DFT results

Within HSE06, Ni incorporated on the C sublattice in 4H-SiC (space group P63mc) (polytype 4H, site C(k), defect charge +2, Ni off-site after relaxation, similar to interstitial + adjacent vacancy) (remark: from a small supercell, whose images affect the defect strongly) is found to have an on-site force constant of Ni along the softest direction of 10.4 eV/Å², an intermediate principal on-site spring constant k_mid of nickel of 17.3 eV/Å² and a largest eigenvalue of the on-site force-constant matrix of Ni of 17.8 eV/Å².